Relaxed structures from a DFT study of an O vacancy near the interface of amorphous Al2O3 on SnO(001)

They can include metastable forms and reference structures, such as a clean host or a free molecule. Learned potentials proposed many of the starting structures, and made any amorphous part.

A periodic cell (Al50O122Sn48), relaxed in r2SCAN+rVV10:
220
Lattice="10.7281 0 0 0 10.7281 0 0 0 28.4067" pbc="T T T"
Sn 9.956 4.73 1.649
Sn 1.756 2.02 1.725
Sn 7.091 1.97 1.674
Sn 4.528 4.616 1.677
Sn 7.163 7.381 1.651
Sn 9.716 10.117 1.671
Sn 1.839 7.43 1.851
Sn 4.306 9.99 1.872
O 8.548 3.374 2.708
O 5.667 0.591 2.849
O 3.236 6.012 2.829
O 5.922 5.956 2.803
O 8.605 6.061 2.787
O 5.731 8.633 2.848
O 0.367 8.793 2.816
O 0.312 0.733 2.85
O 8.338 0.71 2.939
O 3.18 3.324 2.906
O 5.86 3.273 2.931
O 0.491 3.416 2.936
O 0.571 6.107 2.912
O 8.422 8.746 2.88
O 2.976 0.65 2.977
O 3.047 8.672 3.155
Sn 7.252 4.667 3.942
Sn 9.771 2.067 3.993
Sn 1.864 4.689 4.041
Sn 9.82 7.41 3.987
Sn 7.069 10.036 4.024
Sn 4.447 1.984 4.059
Sn 4.537 7.268 4.056
Sn 1.619 10.098 4.093
Sn 1.775 1.935 6.525
Sn 7.134 1.923 6.516
Sn 4.563 4.58 6.522
Sn 9.927 4.632 6.508
Sn 1.825 7.3 6.521
Sn 7.19 7.293 6.515
Sn 4.391 9.945 6.526
Sn 9.751 9.991 6.52
O 0.361 0.606 7.641
O 5.723 0.556 7.629
O 3.194 3.246 7.648
O 8.56 3.28 7.605
O 3.235 5.93 7.633
O 8.599 5.966 7.646
O 5.767 8.604 7.635
O 0.397 8.65 7.614
O 3.038 0.565 7.694
O 8.4 0.602 7.717
O 5.876 3.24 7.742
O 0.506 3.289 7.717
O 5.922 5.921 7.678
O 0.56 5.97 7.7
O 8.452 8.643 7.728
O 3.09 8.609 7.758
Sn 4.46 1.893 8.821
Sn 9.819 1.939 8.803
Sn 1.883 4.608 8.811
Sn 7.252 4.6 8.806
Sn 4.511 7.257 8.814
Sn 9.872 7.3 8.811
Sn 1.709 9.967 8.817
Sn 7.073 9.964 8.819
Sn 9.962 4.473 11.248
Sn 1.802 1.805 11.275
Sn 7.133 1.845 11.345
Sn 4.647 4.513 11.298
Sn 1.925 7.224 11.296
Sn 7.147 7.239 11.306
Sn 9.739 9.947 11.289
Sn 4.385 9.881 11.384
O 3.264 3.139 12.336
O 8.655 5.874 12.347
O 0.335 0.523 12.378
O 8.602 3.189 12.396
O 3.302 5.848 12.394
O 0.621 5.871 12.43
O 0.391 8.549 12.354
O 3.015 0.488 12.538
O 5.706 0.507 12.481
O 8.375 0.489 12.516
O 0.56 3.178 12.468
O 5.986 5.862 12.491
O 5.778 8.559 12.477
O 5.918 3.189 12.589
O 3.083 8.525 12.631
O 8.463 8.53 12.573
Sn 9.905 7.186 13.358
Sn 1.974 4.465 13.527
Sn 9.86 1.87 13.633
Sn 7.302 4.528 13.638
Sn 4.451 1.856 13.672
Sn 4.525 7.17 13.702
Sn 1.68 9.911 13.669
Sn 7.069 9.907 13.667
O 10.477 4.57 15.602
Al 10.398 6.533 15.877
O 1.505 6.266 16.051
O 3.074 8.821 16.401
Al 1.362 4.537 16.524
O 0.093 8.207 16.649
O 8.93 6.064 16.896
Al 1.877 7.731 16.94
O 2.583 3.491 17.029
Al 9.514 4.386 17.077
O 8.863 0.053 17.293
O 0.552 1.615 17.273
O 8.614 2.969 17.547
Al 9.851 9.3 17.622
Al 3.854 9.803 17.576
O 5.793 4.034 17.651
Al 2.175 2.003 17.795
O 3.4 0.725 17.884
Al 9.686 1.527 17.852
O 0.265 4.709 18.037
O 8.294 8.544 17.957
O 5.636 9.411 17.967
Al 7.311 10.228 18.182
Al 6.942 2.965 18.356
Al 8.346 6.85 18.364
O 4.337 6.712 18.454
O 1.704 7.119 18.637
O 6.668 1.232 18.701
O 6.742 6.627 18.885
Al 5.525 7.9 18.948
Al 5.731 5.132 19.005
O 3.024 9.34 19.09
O 10.687 9.44 19.196
Al 0.481 5.921 19.349
O 9.575 1.254 19.572
O 9.443 6.195 19.57
O 2.159 1.939 19.657
Al 3.22 6.174 19.668
Al 2.998 0.293 19.831
O 7.069 4.064 19.785
Al 1.553 8.59 19.916
O 7.657 10.123 19.963
O 1.878 5.023 20.166
O 4.569 5.191 20.419
Al 9.503 10.085 20.429
Al 6.361 0.791 20.484
O 4.515 0.596 20.712
O 5.672 8.381 20.686
Al 2.082 3.313 20.778
O 0.525 7.287 20.771
Al 9.972 2.036 21.047
O 2.974 7.365 21.017
O 1.872 9.995 21.09
Al 9.397 6.687 21.348
O 8.922 8.473 21.299
O 6.207 2.297 21.444
Al 7.207 8.988 21.527
O 0.565 3.06 21.589
Al 7.228 3.865 21.55
O 3.557 3.204 21.74
O 10.024 0.41 21.806
O 8.84 3.158 21.801
O 7.853 5.81 21.866
Al 4.446 7.9 21.88
Al 4.569 1.794 22.105
Al 1.462 6.431 22.065
O 6.816 10.655 22.098
Al 4.319 4.844 22.211
O 10.561 5.59 22.338
O 4.963 6.491 22.739
Al 2.094 9.471 22.738
Al 10.096 3.904 22.906
O 2.602 5.298 22.889
O 6.037 4.344 22.989
O 3.874 9.202 22.97
Al 6.713 6.289 23.132
O 6.9 8.204 23.103
O 1.495 7.839 23.231
Al 10.471 0.557 23.511
Al 7.372 0.566 23.6
O 1.327 10.588 23.822
O 10.46 2.272 23.914
O 7.32 2.232 24.083
O 8.936 10.626 24.114
O 9.115 4.386 24.333
Al 4.7 9.686 24.448
Al 5.87 3.321 24.611
O 4.019 3.734 24.616
Al 2.648 4.824 24.616
Al 3.727 1.822 24.847
O 7.171 6.545 24.841
O 6.376 10.334 24.789
Al 1.441 7.422 24.936
Al 7.01 8.347 24.904
O 1.073 4.269 25.185
O 5.211 8.25 25.329
Al 8.403 2.945 25.387
O 2.882 6.419 25.431
Al 0.5 2.507 25.544
O 10.673 6.685 25.471
O 3.607 10.531 25.517
O 2.122 1.795 25.59
O 5.256 1.965 25.732
Al 10.092 4.986 25.696
O 1.413 8.89 25.804
Al 1.688 10.707 25.752
O 6.978 3.951 25.882
Al 9.102 10.565 25.903
O 10.696 0.569 25.966
O 8.488 8.811 26.022
Al 6.29 0.72 26.357
O 8 1.135 26.385
O 9.86 3.278 26.431
Al 7.07 5.629 26.351
Al 4.319 7.103 26.369
Al 9.602 7.501 26.69
O 8.773 5.925 26.87
O 5.556 6.118 27.038
O 3.429 8.223 27.427
Al 3.877 9.985 27.358
O 5.508 10.504 27.541
Al 1.599 8.681 27.591
O 2.145 10.406 27.635
O 10.686 8.125 27.896

A periodic cell (Al50O122Sn48, charge +1, net moment 1 μB), relaxed in r2SCAN+rVV10:
220
Lattice="10.7281 0 0 0 10.7281 0 0 0 28.4067" pbc="T T T"
Sn 7.081 1.918 1.748
Sn 4.49 4.566 1.74
Sn 9.908 4.681 1.696
Sn 7.12 7.329 1.733
Sn 9.697 10.067 1.747
Sn 1.743 1.965 1.791
Sn 1.779 7.376 1.893
Sn 4.301 9.931 2.1
O 8.518 3.32 2.764
O 8.549 6.01 2.838
O 0.313 0.681 2.923
O 5.867 5.905 2.88
O 3.179 5.956 2.877
O 0.333 8.736 2.893
O 8.386 8.693 2.941
O 5.664 0.534 2.956
O 8.338 0.657 3.009
O 5.834 3.22 2.983
O 3.152 3.263 2.967
O 0.464 3.364 2.956
O 0.51 6.05 2.959
O 5.692 8.581 2.97
O 2.98 0.578 3.056
O 3.019 8.62 3.199
Sn 7.22 4.614 4.011
Sn 9.761 2.027 4.058
Sn 1.816 4.638 4.093
Sn 4.486 7.175 4.144
Sn 9.779 7.345 4.057
Sn 7.09 9.987 4.133
Sn 4.435 1.967 4.152
Sn 1.573 10.042 4.178
Sn 1.759 1.888 6.575
Sn 7.116 1.879 6.57
Sn 4.538 4.531 6.576
Sn 9.901 4.593 6.554
Sn 7.159 7.248 6.568
Sn 1.796 7.254 6.57
Sn 4.374 9.896 6.58
Sn 9.733 9.951 6.576
O 8.538 3.239 7.644
O 3.026 0.513 7.732
O 5.71 0.509 7.671
O 0.348 0.566 7.685
O 0.486 3.248 7.745
O 3.173 3.195 7.693
O 0.527 5.927 7.742
O 3.204 5.881 7.67
O 5.891 5.871 7.72
O 8.567 5.928 7.684
O 0.374 8.608 7.658
O 5.743 8.556 7.686
O 8.388 0.56 7.76
O 5.855 3.192 7.783
O 3.067 8.56 7.792
O 8.427 8.603 7.759
Sn 9.803 1.902 8.848
Sn 4.443 1.844 8.87
Sn 1.856 4.562 8.855
Sn 7.229 4.556 8.853
Sn 4.482 7.207 8.862
Sn 9.844 7.259 8.856
Sn 1.693 9.922 8.863
Sn 7.056 9.921 8.868
Sn 1.79 1.77 11.295
Sn 9.945 4.447 11.269
Sn 4.64 4.465 11.33
Sn 1.916 7.183 11.308
Sn 7.123 7.202 11.33
Sn 9.718 9.932 11.299
Sn 7.115 1.814 11.379
Sn 4.372 9.835 11.412
O 0.376 8.528 12.336
O 0.317 0.501 12.392
O 3.253 3.091 12.362
O 8.588 3.165 12.417
O 0.611 5.844 12.444
O 3.289 5.8 12.409
O 8.639 5.853 12.364
O 5.691 0.463 12.508
O 8.361 0.467 12.546
O 0.55 3.153 12.48
O 5.972 5.817 12.516
O 5.762 8.515 12.511
O 2.998 0.441 12.553
O 5.904 3.145 12.632
O 3.065 8.476 12.65
O 8.446 8.513 12.573
Sn 9.893 7.174 13.351
Sn 1.962 4.429 13.536
Sn 4.434 1.808 13.7
Sn 9.848 1.845 13.652
Sn 7.292 4.498 13.669
Sn 4.506 7.124 13.728
Sn 1.657 9.873 13.673
Sn 7.059 9.871 13.69
O 10.511 4.603 15.576
Al 10.433 6.562 15.849
O 1.543 6.297 16.014
O 3.107 8.861 16.369
Al 1.402 4.569 16.49
O 0.136 8.231 16.627
O 8.959 6.098 16.865
Al 1.917 7.759 16.899
Al 9.547 4.424 17.045
O 2.637 3.572 17.067
O 8.925 0.092 17.247
O 0.593 1.697 17.244
O 8.649 3.006 17.503
Al 3.886 9.851 17.534
O 5.81 4.071 17.582
Al 9.899 9.336 17.58
Al 9.726 1.573 17.813
Al 2.21 2.068 17.781
O 3.409 0.765 17.868
O 8.334 8.587 17.904
O 5.669 9.46 17.916
O 0.293 4.753 18.011
Al 7.36 10.256 18.099
Al 6.975 3.018 18.285
Al 8.37 6.893 18.32
O 4.372 6.74 18.404
O 6.727 1.27 18.611
O 1.747 7.145 18.604
O 6.763 6.69 18.837
Al 5.743 5.194 18.913
Al 5.541 7.954 18.897
O 3.079 9.367 19.061
O 0 9.479 19.161
Al 0.497 5.967 19.31
O 9.621 1.296 19.539
O 9.462 6.244 19.54
O 2.189 1.985 19.648
Al 3.232 6.208 19.604
O 7.119 4.157 19.692
Al 3.028 0.33 19.779
Al 1.593 8.629 19.881
O 7.698 10.16 19.898
O 1.881 5.07 20.168
O 4.578 5.203 20.343
Al 6.463 0.811 20.378
Al 9.538 10.125 20.384
O 4.583 0.658 20.608
O 5.692 8.439 20.637
O 0.548 7.336 20.732
Al 2.085 3.355 20.761
Al 10.001 2.073 21.021
O 3.002 7.394 20.97
O 1.912 10.041 21.053
O 6.323 2.363 21.279
Al 9.427 6.735 21.31
O 8.938 8.514 21.264
Al 7.292 3.966 21.454
Al 7.226 9.03 21.482
O 0.605 3.065 21.626
O 3.577 3.247 21.72
O 8.882 3.228 21.747
O 10.019 0.447 21.779
Al 4.707 1.938 21.847
O 7.864 5.841 21.832
Al 4.46 7.97 21.827
Al 1.497 6.464 22.006
O 6.839 10.707 22.033
Al 4.342 4.919 22.128
O 10.589 5.632 22.3
O 4.989 6.546 22.664
Al 2.102 9.529 22.713
Al 10.125 3.949 22.88
O 5.993 4.347 22.927
O 2.641 5.329 22.854
O 3.892 9.268 22.923
Al 6.725 6.354 23.085
O 6.911 8.253 23.066
O 1.53 7.874 23.181
Al 10.447 0.573 23.488
Al 7.374 0.561 23.564
O 1.311 10.647 23.787
O 10.389 2.278 23.943
O 7.302 2.236 24.018
O 8.926 10.617 24.088
O 9.103 4.436 24.272
Al 5.864 3.321 24.541
Al 4.646 9.717 24.456
O 3.947 3.646 24.634
Al 2.622 4.821 24.566
O 6.341 10.349 24.74
O 7.134 6.588 24.801
Al 1.466 7.436 24.878
Al 6.967 8.385 24.873
O 1.029 4.284 25.098
O 3.55 0.104 25.179
Al 3.663 1.925 25.238
Al 8.4 2.983 25.294
O 5.148 8.28 25.32
O 2.88 6.399 25.406
O 10.678 6.734 25.409
Al 0.433 2.527 25.57
Al 10.07 5.033 25.642
Al 1.735 0.01 25.745
O 1.585 8.904 25.741
O 2.04 1.887 25.839
O 5.315 2.004 25.758
O 6.973 3.985 25.785
Al 9.098 10.561 25.88
O 10.703 0.523 25.967
O 8.451 8.826 25.993
Al 6.293 0.69 26.334
O 7.991 1.121 26.349
Al 7.063 5.648 26.297
O 9.806 3.331 26.402
Al 4.304 7.095 26.363
Al 9.591 7.532 26.63
O 8.771 5.956 26.803
O 5.555 6.114 26.999
O 3.436 8.124 27.536
Al 1.628 8.668 27.525
O 5.464 10.451 27.457
O 2.257 10.367 27.621
O 10.705 8.175 27.79
Al 3.942 9.828 27.875

A periodic cell (Al50O122Sn48, charge +2), relaxed in r2SCAN+rVV10:
220
Lattice="10.7281 0 0 0 10.7281 0 0 0 28.4067" pbc="T T T"
Sn 9.938 4.697 1.649
Sn 7.146 1.924 1.724
Sn 4.518 4.548 1.71
Sn 7.162 7.33 1.7
Sn 9.768 10.092 1.707
Sn 1.807 1.989 1.762
Sn 1.813 7.392 1.876
Sn 4.399 9.919 2.101
O 8.557 3.335 2.729
O 5.885 5.892 2.826
O 3.192 5.962 2.818
O 8.567 6.024 2.794
O 5.753 0.516 2.934
O 0.401 0.713 2.89
O 5.871 3.208 2.946
O 0.505 3.391 2.898
O 0.528 6.077 2.904
O 8.444 8.708 2.874
O 0.396 8.762 2.869
O 3.07 0.576 2.993
O 8.421 0.673 2.981
O 3.191 3.268 2.966
O 5.754 8.562 2.957
O 3.084 8.624 3.14
Sn 9.824 2.049 4.027
Sn 7.251 4.618 3.976
Sn 9.812 7.363 4.017
Sn 4.49 1.967 4.133
Sn 1.839 4.654 4.061
Sn 4.524 7.154 4.11
Sn 7.182 9.995 4.113
Sn 1.64 10.067 4.143
Sn 1.798 1.898 6.546
Sn 7.156 1.877 6.541
Sn 4.551 4.527 6.548
Sn 9.913 4.601 6.524
Sn 7.179 7.245 6.538
Sn 1.816 7.264 6.538
Sn 4.421 9.893 6.55
Sn 9.782 9.959 6.547
O 5.763 0.503 7.64
O 8.56 3.242 7.618
O 3.209 5.884 7.631
O 0.41 8.62 7.638
O 3.078 0.516 7.689
O 0.401 0.578 7.653
O 8.441 0.56 7.725
O 3.195 3.2 7.678
O 5.877 3.186 7.737
O 0.507 3.259 7.7
O 0.534 5.94 7.702
O 5.896 5.865 7.682
O 8.572 5.929 7.659
O 5.778 8.549 7.664
O 3.102 8.564 7.749
O 8.464 8.606 7.707
Sn 4.48 1.841 8.838
Sn 9.841 1.908 8.816
Sn 1.866 4.572 8.822
Sn 7.239 4.554 8.822
Sn 4.499 7.205 8.829
Sn 9.863 7.265 8.825
Sn 1.739 9.93 8.832
Sn 7.1 9.918 8.835
Sn 9.935 4.444 11.24
Sn 1.807 1.771 11.259
Sn 7.142 1.8 11.336
Sn 4.618 4.465 11.283
Sn 1.903 7.187 11.282
Sn 7.125 7.196 11.295
Sn 9.75 9.919 11.278
Sn 4.4 9.831 11.371
O 3.248 3.098 12.346
O 0.361 0.491 12.368
O 0.544 3.148 12.432
O 8.586 3.159 12.405
O 0.579 5.841 12.412
O 3.262 5.801 12.379
O 8.611 5.838 12.355
O 0.387 8.521 12.355
O 3.041 0.446 12.511
O 5.731 0.456 12.47
O 8.402 0.458 12.514
O 5.946 5.811 12.467
O 5.777 8.507 12.485
O 8.459 8.501 12.536
O 5.902 3.138 12.554
O 3.081 8.483 12.603
Sn 9.881 7.159 13.341
Sn 1.943 4.428 13.506
Sn 4.457 1.803 13.646
Sn 9.866 1.836 13.622
Sn 7.272 4.486 13.613
Sn 1.688 9.879 13.641
Sn 4.504 7.12 13.679
Sn 7.084 9.864 13.658
O 10.425 4.555 15.63
Al 10.355 6.516 15.857
O 1.473 6.259 16.014
O 3.072 8.808 16.401
Al 1.329 4.537 16.485
O 0.091 8.196 16.635
O 8.883 6.06 16.888
Al 1.858 7.719 16.886
O 2.627 3.572 16.98
Al 9.492 4.398 17.131
O 8.951 0.087 17.261
O 0.493 1.886 17.366
Al 3.847 9.844 17.514
Al 9.898 9.328 17.592
O 8.527 3.031 17.662
O 3.202 0.705 17.845
Al 2.159 2.134 17.788
Al 9.63 1.592 17.876
O 8.324 8.589 17.878
O 5.625 9.453 17.884
O 0.265 4.775 18.045
Al 7.353 10.206 18.068
Al 8.313 6.901 18.32
O 6.771 1.159 18.544
O 4.343 6.616 18.475
O 1.742 7.19 18.623
Al 6.985 2.921 18.745
O 5.225 3.546 18.697
O 6.671 6.779 18.758
Al 5.41 8 18.913
Al 5.684 5.3 19.132
O 3.204 9.322 19.119
O 0.013 9.524 19.169
Al 0.493 6.019 19.298
O 9.482 6.385 19.527
O 9.583 1.292 19.613
O 7.32 4.519 19.56
O 2.385 2.149 19.66
Al 3.221 6.214 19.733
Al 3.042 0.333 19.762
Al 1.612 8.665 19.872
O 7.681 10.101 19.907
Al 4.709 2.665 20.212
O 1.863 5.104 20.179
O 4.649 0.86 20.296
Al 6.467 0.737 20.367
Al 9.529 10.157 20.404
O 4.638 5.39 20.598
O 6.515 2.52 20.71
O 5.666 8.418 20.677
O 0.557 7.43 20.754
Al 2.111 3.445 20.878
O 2.977 7.439 21.034
O 1.942 10.12 21.034
Al 10.006 2.075 21.089
Al 7.432 4.19 21.34
Al 9.479 6.866 21.29
O 8.963 8.605 21.34
Al 7.213 9.036 21.494
O 3.743 3.289 21.563
O 0.644 3.042 21.709
O 8.938 3.339 21.698
O 9.969 0.465 21.848
O 7.919 6.006 21.781
Al 4.47 7.911 21.895
O 6.762 0.016 22.014
Al 1.492 6.54 22.02
O 10.598 5.704 22.247
Al 4.374 4.857 22.409
Al 2.097 9.571 22.706
Al 10.187 4.05 22.82
O 6.251 4.39 22.778
O 2.523 5.309 22.812
O 4.976 6.557 22.86
O 3.887 9.269 22.923
Al 6.749 6.332 23.076
O 6.895 8.295 23.104
O 1.522 7.92 23.221
Al 7.291 0.513 23.567
Al 10.338 0.54 23.576
O 1.221 10.617 23.807
O 7.296 2.195 23.977
O 10.246 2.269 24
O 8.81 10.568 24.148
O 4.242 4.157 24.218
O 9.192 4.543 24.205
Al 5.869 3.396 24.407
Al 2.667 4.853 24.54
Al 4.614 9.623 24.48
O 7.174 6.53 24.788
O 6.193 10.449 24.763
Al 1.433 7.424 24.901
Al 7.001 8.294 24.897
Al 8.507 3.075 25.026
O 1.113 4.206 25.132
O 3.384 10.552 25.246
O 2.864 6.431 25.412
O 5.227 8.274 25.411
O 5.146 2.101 25.483
O 10.682 6.675 25.453
Al 0.449 2.49 25.595
O 7.029 3.934 25.676
Al 10.106 5.001 25.677
Al 1.563 10.612 25.721
O 1.376 8.839 25.845
O 10.594 0.499 25.928
O 2.027 1.774 25.984
O 8.427 8.738 26.019
Al 8.99 10.492 25.952
Al 3.695 1.365 26.06
Al 6.197 0.867 26.247
O 9.777 3.305 26.338
Al 7.064 5.571 26.279
Al 4.312 7.064 26.378
O 7.851 0.888 26.597
Al 9.566 7.454 26.674
O 8.759 5.877 26.812
O 5.548 6.035 26.974
O 4.787 0.445 27.286
O 3.443 8.161 27.497
Al 1.534 8.581 27.623
O 2.085 10.3 27.728
O 10.617 8.057 27.903
Al 3.784 9.862 27.94

A periodic cell (Al50O122Sn48, charge +1, net moment 1 μB), relaxed in r2SCAN+rVV10:
220
Lattice="10.7281 0 0 0 10.7281 0 0 0 28.4067" pbc="T T T"
Sn 7.118 1.948 1.696
Sn 1.784 1.983 1.739
Sn 4.525 4.601 1.702
Sn 9.946 4.706 1.673
Sn 7.174 7.361 1.68
Sn 9.764 10.085 1.689
Sn 1.856 7.388 1.863
Sn 4.357 9.961 1.879
O 8.551 3.355 2.767
O 5.913 5.941 2.835
O 8.595 6.04 2.834
O 5.717 0.572 2.886
O 0.362 0.698 2.893
O 3.183 3.292 2.94
O 5.862 3.257 2.944
O 0.494 3.382 2.941
O 3.233 5.972 2.893
O 0.563 6.071 2.938
O 5.775 8.615 2.908
O 8.461 8.727 2.901
O 0.405 8.759 2.854
O 3.026 0.621 3
O 8.386 0.691 2.961
O 3.083 8.639 3.165
Sn 9.802 2.037 4.013
Sn 7.245 4.647 3.969
Sn 9.838 7.384 4.008
Sn 7.115 10.019 4.045
Sn 4.47 1.959 4.073
Sn 1.858 4.652 4.06
Sn 4.546 7.251 4.086
Sn 1.669 10.063 4.109
Sn 1.804 1.914 6.522
Sn 7.16 1.907 6.515
Sn 4.551 4.572 6.519
Sn 9.915 4.612 6.504
Sn 1.834 7.28 6.519
Sn 7.198 7.278 6.513
Sn 4.442 9.939 6.528
Sn 9.802 9.972 6.518
O 5.776 0.549 7.648
O 8.559 3.262 7.622
O 3.221 5.917 7.647
O 0.435 8.629 7.632
O 0.414 0.585 7.653
O 3.093 0.553 7.689
O 8.453 0.583 7.699
O 3.193 3.234 7.659
O 5.876 3.232 7.713
O 0.506 3.268 7.689
O 0.543 5.947 7.686
O 5.907 5.912 7.672
O 8.584 5.947 7.65
O 3.126 8.599 7.728
O 5.805 8.597 7.65
O 8.488 8.626 7.705
Sn 4.487 1.888 8.823
Sn 9.847 1.921 8.802
Sn 1.87 4.59 8.81
Sn 7.241 4.586 8.806
Sn 4.519 7.249 8.816
Sn 9.88 7.281 8.811
Sn 1.759 9.951 8.818
Sn 7.125 9.951 8.821
Sn 9.96 4.469 11.244
Sn 1.827 1.802 11.272
Sn 7.16 1.838 11.338
Sn 4.644 4.514 11.291
Sn 1.929 7.222 11.285
Sn 7.156 7.228 11.297
Sn 9.78 9.942 11.281
Sn 4.422 9.882 11.376
O 3.271 3.14 12.328
O 8.649 5.867 12.34
O 0.377 0.518 12.369
O 0.567 3.175 12.44
O 8.608 3.18 12.392
O 0.61 5.864 12.399
O 3.296 5.852 12.379
O 0.416 8.541 12.35
O 3.058 0.487 12.519
O 5.748 0.505 12.474
O 8.417 0.48 12.491
O 5.979 5.857 12.474
O 8.489 8.524 12.527
O 5.804 8.555 12.466
O 5.926 3.187 12.551
O 3.109 8.53 12.591
Sn 9.913 7.181 13.353
Sn 1.969 4.469 13.523
Sn 9.886 1.865 13.629
Sn 7.301 4.523 13.633
Sn 4.476 1.859 13.664
Sn 4.53 7.17 13.694
Sn 1.719 9.907 13.667
Sn 7.109 9.899 13.655
O 10.48 4.587 15.598
Al 10.404 6.548 15.885
O 1.511 6.279 16.043
O 3.079 8.837 16.382
Al 1.359 4.556 16.539
O 0.096 8.225 16.633
O 8.931 6.081 16.889
Al 1.884 7.747 16.937
O 2.585 3.498 16.996
Al 9.512 4.402 17.077
O 8.863 0.069 17.279
O 0.55 1.637 17.253
O 8.612 2.983 17.533
O 5.795 4.052 17.641
Al 9.851 9.315 17.614
Al 3.855 9.819 17.566
Al 9.686 1.542 17.841
Al 2.176 2.017 17.779
O 3.402 0.742 17.863
O 8.295 8.56 17.949
O 0.264 4.729 18.035
O 5.636 9.427 17.957
Al 7.311 10.245 18.178
Al 6.941 2.98 18.349
O 4.331 6.735 18.443
Al 8.344 6.867 18.36
O 1.699 7.138 18.628
O 6.668 1.248 18.694
O 6.739 6.643 18.875
Al 5.524 7.917 18.942
Al 5.733 5.147 18.999
O 3.017 9.36 19.075
O 10.685 9.457 19.187
Al 0.481 5.942 19.351
O 9.575 1.273 19.56
O 2.161 1.96 19.64
O 9.442 6.211 19.565
Al 3.222 6.192 19.664
Al 2.997 0.312 19.821
O 7.07 4.08 19.777
Al 1.551 8.61 19.909
O 7.657 10.14 19.958
O 1.88 5.041 20.156
O 4.574 5.213 20.413
Al 9.502 10.102 20.422
Al 6.362 0.809 20.479
O 4.514 0.615 20.703
O 5.673 8.399 20.681
Al 2.081 3.331 20.768
O 0.524 7.305 20.765
Al 9.969 2.058 21.034
O 2.973 7.385 21.01
O 1.873 10.015 21.081
Al 9.395 6.706 21.345
O 8.921 8.492 21.295
O 6.208 2.316 21.44
Al 7.229 3.886 21.545
Al 7.207 9.007 21.524
O 0.564 3.077 21.579
O 3.556 3.226 21.732
O 10.021 0.432 21.795
O 8.839 3.177 21.798
O 7.852 5.829 21.864
Al 4.446 7.918 21.871
Al 4.568 1.817 22.093
Al 1.462 6.452 22.061
O 6.815 10.673 22.095
Al 4.321 4.865 22.205
O 10.562 5.61 22.334
O 4.964 6.512 22.737
Al 2.095 9.494 22.729
Al 10.096 3.923 22.899
O 2.603 5.321 22.886
O 6.039 4.364 22.987
O 3.875 9.22 22.962
Al 6.714 6.31 23.13
O 6.901 8.226 23.105
O 1.496 7.862 23.226
Al 10.471 0.582 23.494
Al 7.374 0.589 23.594
O 1.324 10.609 23.815
O 10.465 2.294 23.912
O 7.325 2.253 24.088
O 8.941 10.653 24.112
O 9.12 4.409 24.333
Al 4.709 9.704 24.433
Al 5.876 3.344 24.608
O 4.022 3.759 24.613
Al 2.651 4.849 24.611
Al 3.729 1.857 24.831
O 7.172 6.568 24.843
O 6.382 10.355 24.79
Al 1.446 7.445 24.928
Al 7.017 8.369 24.904
O 1.08 4.291 25.189
O 5.216 8.278 25.34
Al 8.407 2.971 25.386
O 2.887 6.444 25.429
Al 0.505 2.529 25.541
O 10.682 6.708 25.477
O 3.606 10.537 25.506
O 2.128 1.815 25.584
Al 1.686 0.005 25.733
O 5.254 1.985 25.726
Al 10.101 5.008 25.692
O 1.408 8.916 25.798
O 6.98 3.974 25.885
Al 9.105 10.593 25.898
O 10.701 0.593 25.978
O 8.501 8.836 26.03
Al 6.289 0.742 26.353
O 8 1.153 26.397
O 9.864 3.301 26.432
Al 7.075 5.653 26.353
Al 4.325 7.121 26.369
Al 9.616 7.524 26.694
O 8.779 5.952 26.879
O 5.566 6.147 27.054
Al 3.88 10.001 27.312
O 3.426 8.239 27.433
Al 1.605 8.709 27.571
O 2.159 10.425 27.641
O 5.494 10.545 27.553
O 10.708 8.133 27.914
